DFT results

We ran DFT-PBEsol on Ni substituting for Cu at the (211) twin boundary in θ-CuAl$_{2}$ (one impurity atom per 0.74 nm²) (remark: not checked against measurements) and found that its energy change on moving the solute from a substitutional site in bulk CuAl$_{2}$ to the most stable segregation site is -0.17 eV.